Relaxed structures from a DFT study of interstitial H near the interface of amorphous Al2O3 on amorphous Si3N4

They can include metastable forms and reference structures, such as a clean host or a free molecule. Learned potentials proposed many of the starting structures, and made any amorphous part.

A periodic cell (Al104HN144O156Si108, net moment 1 μB), relaxed in HSE06:
513
Lattice="11 11 0 -11 11 0 0 0 22.616" pbc="T T T"
O 3.895 7.587 0.045
Si 0.866 6.199 0.136
Si 0.866 17.187 0.138
O 0.093 4.746 0.23
Si -5.19 12.139 0.223
Si 5.841 12.151 0.227
N -4.444 13.693 0.179
N 6.628 13.686 0.219
O 0.106 15.731 0.235
N 4.537 15.852 0.263
N -0.281 1.914 0.406
N 4.415 4.705 0.408
N 0.112 10.25 0.445
N -0.276 12.942 0.403
O 0.023 7.537 0.479
O -0.003 18.505 0.507
N 0.121 21.22 0.453
Si -0.865 8.894 0.708
Si 6.011 15.212 0.748
Si -0.866 19.871 0.733
Al -8.993 9.902 0.763
Al 1.986 9.911 0.778
N 2.291 14.231 0.768
Si -4.994 15.171 0.812
N 2.223 3.23 0.867
Al -2.222 2.362 0.961
Al -2.183 13.388 0.954
O -2.411 11.59 1.096
O 8.612 11.551 1.119
Si -7.852 12.751 1.106
Si 3.168 12.752 1.071
N 2.147 6.046 1.24
N 2.199 17.033 1.163
N 1.957 11.634 1.337
Si 3.157 15.621 1.267
N -4.101 9.15 1.374
N 6.898 9.127 1.394
N -9.046 11.614 1.359
Si 3.306 18.316 1.402
Si 0.282 0.647 1.519
Si 3 4.606 1.49
Si 3.22 7.351 1.519
Si 0.29 11.673 1.513
N -2.217 6.04 1.659
N -2.285 17.056 1.703
N -4.947 11.591 1.805
N 6.077 11.585 1.808
N -8.514 8.678 2.023
Si -3.512 10.718 1.976
Si 7.496 10.701 1.995
N 2.375 8.702 2.102
N -4.563 4.669 2.331
N -1.493 8.99 2.259
N -1.477 19.951 2.298
N -6.306 7.002 2.382
N 4.637 6.979 2.432
N -4.619 15.651 2.385
Si -5.14 8.35 2.513
Si 5.793 8.363 2.517
N 4.036 12.885 2.546
Si -2.344 7.492 2.615
N -6.96 12.899 2.565
Si -2.436 18.524 2.637
N -2.17 3.164 2.678
Si -2.849 4.747 2.658
N -2.191 14.166 2.675
Si -2.882 15.741 2.696
Si 4.887 11.417 3.036
N 3.68 15.492 2.96
N 3.632 4.508 3.099
N -6.164 9.585 3.122
N 4.763 9.611 3.079
N -0.093 11.342 3.147
Si -6.123 11.4 3.056
N -0.082 0.307 3.155
Si 5.103 16.462 3.159
Si 5.08 5.472 3.251
N -3.909 7.479 3.333
N 7.004 7.521 3.358
Si -7.803 9.28 3.46
Si 3.131 9.338 3.491
Si -1.308 10.137 3.582
Si 9.695 10.116 3.603
N -2.916 10.785 3.624
N 8.088 10.773 3.641
Si 3.361 13.95 3.713
Si -7.632 13.915 3.773
N -8.128 10.952 3.894
N 2.821 10.995 3.921
N 1.684 2.496 3.993
N -1.519 7.211 4.043
Si -9.66 11.825 4.048
N 1.668 13.547 3.965
N 0.362 4.923 4.125
Si 1.307 11.878 4.067
N -1.75 18.181 4.144
N 0.327 15.984 4.153
Si -2.141 3.114 4.435
N -2.572 4.974 4.441
Si -2.148 14.097 4.44
N 5.604 11.712 4.546
N -2.589 15.926 4.474
N -5.391 11.72 4.552
Si -0.848 5.823 4.687
Si -3.761 6.438 4.7
Si -0.915 16.831 4.729
Si -3.715 17.488 4.713
N -5.301 5.645 4.782
N -5.269 16.665 4.823
Si 0.708 3.571 4.986
Si -3.784 11.434 4.97
Si 7.212 11.446 4.972
Si 0.694 14.611 4.974
N -8.236 8.797 5.112
N 2.741 8.836 5.143
N -0.964 9.511 5.154
N -0.959 20.485 5.165
N -3.317 13.178 5.296
N 7.68 13.196 5.287
N 4.015 13.796 5.34
N -6.965 13.784 5.376
N -0.769 2.807 5.5
N -0.765 13.802 5.488
Si -1.666 7.979 5.585
Si -8.261 10.491 5.594
Si 2.696 10.533 5.612
N -9.819 11.225 5.67
N 1.143 11.28 5.696
Si -1.734 19.012 5.694
Si -6.096 12.384 5.915
Si 4.886 12.398 5.894
N -3.363 7.474 5.989
N -3.425 18.482 6.06
N -0.737 6.688 6.205
N -0.766 17.71 6.23
N -3.795 10.303 6.335
N 7.208 10.32 6.342
Si -0.108 21.412 6.346
Si 5.217 5.545 6.437
Si -0.133 10.428 6.356
Si 5.202 16.529 6.412
N 1.504 3.734 6.516
Si 2.95 7.855 6.497
N 1.492 14.745 6.508
Si 2.957 18.832 6.478
N -7.178 11.278 6.629
N 3.81 11.296 6.626
Si 3.175 3.451 6.71
N -6.367 7.238 6.715
N 4.623 7.255 6.736
Si 3.16 14.446 6.689
Si -3.817 13.904 6.811
Si 7.18 13.906 6.807
N -1.27 11.513 7.047
N 9.757 11.509 7.033
N 3.788 15.957 7.045
N 3.795 4.968 7.055
Si -3.814 8.665 7.08
Si 7.143 8.695 7.114
Si -0.959 2.175 7.168
N 1.848 6.743 7.238
N -4.942 12.636 7.192
N 6.046 12.644 7.175
Si -0.961 13.175 7.163
N 1.848 17.734 7.227
N -4.723 15.372 7.266
N 6.284 15.383 7.255
Si -2.641 10.695 7.539
Si 8.383 10.7 7.527
Si 0.17 6.509 7.571
N 8.806 8.989 7.628
N 0.45 9.434 7.619
Si 0.172 17.511 7.575
N 0.457 20.423 7.617
N -2.208 8.999 7.66
N -2.378 2.875 7.821
N -7.805 8.98 7.832
N -2.374 13.886 7.818
N 3.189 8.995 7.854
Si 0.88 3.929 8.138
N -7.501 13.528 8.133
N 3.489 13.533 8.122
Si 0.876 14.931 8.133
Si 2.938 5.845 8.245
Si -6.437 7.998 8.238
Si -7.469 11.835 8.226
Si 3.529 11.841 8.225
Si 2.938 16.838 8.238
Si 4.549 8.011 8.258
N 0.257 2.383 8.47
N -0.306 5.074 8.467
N 0.257 13.385 8.465
N -0.308 16.077 8.469
N -4.81 8.423 8.556
N 6.17 8.456 8.581
Si -0.835 8.863 8.613
Si -9.166 9.651 8.628
Si 1.823 9.66 8.637
Si -0.828 19.86 8.612
N -8.952 11.321 8.816
N 2.048 11.327 8.823
Si -4.733 12.115 8.831
Si 6.268 12.11 8.811
N -0.321 7.369 8.968
N -3.392 11.038 9.045
N 7.621 11.036 9.029
Si -4.963 15.063 9.034
Si 6.038 15.062 9.028
N -0.31 18.371 8.975
N 2.152 4.602 9.071
N 2.148 15.604 9.069
N 3.818 6.889 9.399
N -6.228 11.484 9.38
N 4.775 11.481 9.371
N 3.825 17.882 9.383
Si -2.709 3.246 9.48
Si -2.706 14.253 9.475
Si 3.263 3.432 9.598
N -3.498 4.81 9.585
N 6.704 13.547 9.562
N -4.293 13.554 9.576
Si 3.259 14.434 9.591
N -3.494 15.819 9.564
Si 1.187 1.537 9.678
Si 1.184 12.543 9.676
Si -0.417 6.033 9.949
N -1.086 9.791 9.968
N -6.332 15.314 10.005
N 4.668 15.308 9.999
Si -0.415 17.034 9.953
N -1.085 20.793 9.96
Si -4.803 8.439 10.293
Si 6.186 8.447 10.311
N 1.601 9.153 10.266
N 1.611 20.148 10.259
Si -2.616 10.329 10.43
Si 8.385 10.33 10.426
N 2.334 2.452 10.63
N 2.334 13.457 10.628
Al -7.927 8.117 10.695
Al 3.062 8.129 10.711
N -1.648 3.076 10.817
O -4.696 6.749 10.843
O 6.299 6.755 10.836
N -6.296 9.101 10.835
N -1.645 14.079 10.811
Si -3.33 5.739 10.904
O -1.785 6.192 10.916
N 4.696 9.109 10.858
Si -6.416 10.845 10.946
Si 4.583 10.854 10.943
Si -3.332 16.746 10.882
O -1.788 17.202 10.91
Si 0.303 21.048 10.944
N 0.271 0.834 10.966
Al 4.557 5.821 11.032
Si 0.297 10.054 10.951
N 0.271 11.838 10.963
Al 4.575 16.808 11.035
O 0.714 5.911 11.064
O 0.714 16.912 11.07
N -3.522 9.05 11.203
N 7.479 9.054 11.199
Si -1.16 1.601 11.559
Si -1.16 12.603 11.553
N -2.352 11.444 11.655
N 8.649 11.439 11.654
O -7.743 11.111 11.919
O 3.254 11.118 11.91
O 3.443 17.9 11.94
O 3.422 6.909 11.951
N -5.317 11.418 12.126
N 5.682 11.429 12.121
Al -8.335 12.763 12.306
Al 2.66 12.763 12.306
Al -1.76 3.997 12.427
O -3.321 4.978 12.442
O -0.015 9.598 12.422
Al -1.767 15.001 12.417
O -3.338 15.962 12.4
O -0.011 20.586 12.413
O 4.952 5.198 12.791
Al 0.952 5.799 12.761
O 4.971 16.175 12.804
Al 0.946 16.796 12.767
Al -3.636 11.294 12.883
Al 7.361 11.304 12.882
Al -3.686 8.458 12.979
Al 7.316 8.458 12.972
O -6.992 13.767 13.069
O 3.999 13.768 13.082
O -1.194 2.316 13.174
O -1.172 13.318 13.166
O 2.01 4.453 13.349
O -0.414 4.693 13.26
O 1.997 15.441 13.348
O -0.425 15.699 13.253
Al -6.236 10.23 13.4
Al 4.764 10.223 13.392
Al -5.641 12.749 13.431
Al 5.349 12.745 13.432
Al -6.687 7.246 13.47
O -4.825 7.237 13.476
Al 4.302 7.24 13.486
O 6.171 7.242 13.467
O 1.442 1.711 13.706
O 1.121 7.192 13.703
Al -1.05 9.704 13.725
O 1.44 12.695 13.701
O 1.143 18.19 13.705
Al -1.052 20.717 13.713
Al -4.498 5.49 13.821
O -2.114 8.257 13.808
Al -4.493 16.488 13.771
O -2.106 19.265 13.789
Al 0.667 3.374 13.929
Al 3.703 4.405 13.94
O -7.058 8.854 13.906
O 3.942 8.853 13.913
O -4.373 9.842 13.899
O 6.631 9.844 13.883
O -3.906 12.757 13.918
O 7.084 12.769 13.921
Al 0.639 14.351 13.903
Al 3.69 15.404 13.938
O -2.246 10.89 14.242
O 8.755 10.903 14.241
O -6.51 11.579 14.482
O 4.474 11.576 14.469
O 3.826 6.167 14.81
Al -2.179 12.686 14.823
Al 8.811 12.707 14.828
O 3.828 17.167 14.781
O 0.293 9.845 14.89
O 0.293 20.858 14.879
Al 0.898 8.181 15.029
Al -9.991 11.533 15.043
Al 1.014 11.519 15.042
O -3.079 16.928 14.966
Al 0.895 19.192 15.019
O -3.127 5.967 15.087
O -5.025 15.237 15.06
O 5.972 15.28 15.153
Al -2.176 7.417 15.408
O -2.218 14.393 15.449
Al -2.164 18.386 15.371
O -2.238 3.419 15.48
Al 7.49 10.249 15.544
O 3.404 3.659 15.632
Al -3.523 10.259 15.562
O -0.485 1.255 15.703
O 0.583 3.565 15.703
O -0.487 12.233 15.7
O 0.579 14.537 15.675
O 3.404 14.683 15.66
O -0.467 7.383 15.961
O -0.46 18.392 15.951
O -8.659 11.123 16.107
O 2.349 11.117 16.106
Al -3.504 15.536 16.09
Al -3.519 4.569 16.185
O 2.207 8.269 16.2
Al -6.734 11.25 16.201
Al 4.271 11.257 16.191
Al 3.11 17.758 16.243
O 2.207 19.276 16.198
Al 3.117 6.751 16.295
O 8.122 8.743 16.307
O -2.889 8.765 16.337
O 6.047 10.705 16.399
O -2.827 11.856 16.42
O 8.184 11.858 16.424
Al -6.006 14.444 16.449
O -4.962 10.68 16.453
Al 4.965 14.464 16.503
Al -0.919 3.566 16.638
O 1.755 5.677 16.619
Al -0.914 14.562 16.623
O 1.759 16.676 16.573
Al 2.019 3.932 16.7
Al 1.983 14.928 16.681
O -6.109 12.75 16.878
O 4.894 12.762 16.873
Al 0.168 6.278 17.186
Al 0.176 17.279 17.176
O -1.217 5.173 17.342
Al -8.67 9.715 17.266
Al 2.353 9.706 17.262
Al 9.914 11.805 17.348
Al -4.37 12.319 17.287
Al 6.625 12.291 17.272
O -4.178 14.204 17.309
O -1.185 16.17 17.29
O -4.141 16.687 17.33
Al -1.081 11.8 17.35
O 6.838 14.183 17.35
O -4.207 5.668 17.562
O -7.019 10.107 17.592
O 4.001 10.122 17.591
O 4.149 6.871 17.686
O 4.15 17.819 17.66
O -1.4 13.485 17.945
O -1.397 2.485 17.954
Al 5.895 6.992 17.974
O -6.45 15.148 17.994
O -1.442 10.188 18.063
O 9.551 10.189 18.057
O 4.57 15.148 18.096
Al -5.152 6.965 18.24
O 6.381 8.634 18.237
Al 8.207 8.948 18.21
Al -2.799 8.951 18.228
O 1.544 3.408 18.324
O -4.64 8.604 18.308
O 1.492 14.43 18.307
O 0.475 0.802 18.369
O 0.481 11.806 18.364
O 1.341 9.269 18.589
Al -5.578 10.107 18.627
O 1.325 20.269 18.596
Al 5.415 10.09 18.658
Al 6.334 15.314 18.736
Al -4.715 15.475 18.695
O 0.718 6.44 18.831
O -2.048 7.438 18.832
O -4.285 11.392 18.837
O 6.702 11.384 18.832
O 0.848 17.437 18.786
O -2.02 18.444 18.831
Al -0.024 10.28 19.277
Al 3.646 17.24 19.303
Al -0.04 21.28 19.276
Al 1.481 1.902 19.423
Al -1.747 5.763 19.372
Al 1.473 12.923 19.415
Al -1.867 16.784 19.423
Al -1.782 3.15 19.51
O 5.708 6.085 19.481
Al 3.925 6.267 19.546
Al -1.806 14.173 19.482
Al -6.987 14.351 19.501
O -3.057 4.475 19.595
O -3.1 15.465 19.566
O -7.73 12.771 19.67
O 3.262 12.815 19.704
Al 4.027 14.387 19.657
O -0.617 4.432 19.774
O -5.644 6.173 19.848
Al 1.29 7.816 19.832
O -0.679 15.5 19.76
Al 1.26 18.82 19.85
Al 1.155 4.809 19.905
O 3.011 4.796 19.931
Al 1.09 15.813 19.897
O 3.096 7.766 20.014
O 2.941 15.8 19.97
O 3.07 18.739 20.001
O -3.001 9.447 20.094
O 7.979 9.444 20.092
O -5.332 14.453 20.141
O -6.481 10.177 20.16
O 4.508 10.188 20.179
O 5.717 14.438 20.194
Al -3.096 11.292 20.293
Al 7.893 11.292 20.289
O -0.125 8.777 20.398
O -2.869 13.092 20.357
O 8.123 13.086 20.354
O -0.15 19.777 20.403
O 9.784 11.245 20.456
O -1.211 11.251 20.455
Al -1.779 8.175 20.598
Al -1.807 19.194 20.614
O -9.598 11.534 20.715
O 1.404 11.549 20.704
O 1.097 3.153 20.946
O 1.023 14.156 20.904
Al -7.676 11.358 20.961
Al 3.32 11.373 20.968
O -1.865 6.44 21.086
O 1.113 17.312 21.145
O -1.994 17.468 21.114
O 1.196 6.291 21.163
Al -6.898 8.717 21.174
Al 4.07 8.738 21.213
Al -3.826 14.383 21.164
Al 7.239 14.413 21.217
O -5.088 8.108 21.467
O 5.869 8.145 21.489
Al -0.07 0.498 21.703
Al -0.064 11.522 21.695
Al -5.664 6.348 21.839
O -4.268 11.08 21.789
O 6.754 11.082 21.797
O -8.113 9.786 21.903
O 2.856 9.812 21.914
Al 5.238 6.467 21.973
H 4.11 4.258 22.163
O -4.148 5.275 22.207
Al -3.936 9.251 22.165
Al 7.054 9.267 22.179
O -2.204 3.733 22.279
O -2.129 8.774 22.278
O -2.296 14.787 22.294
O -4.288 16.341 22.331
O -2.136 19.793 22.299
N -6.845 12.24 22.416
N 4.194 12.223 22.409
Al -2.263 5.485 22.52
O -7.079 7.457 22.485
Si 0.763 3.254 22.579
Si 0.793 14.262 22.561
Al -2.392 16.532 22.558
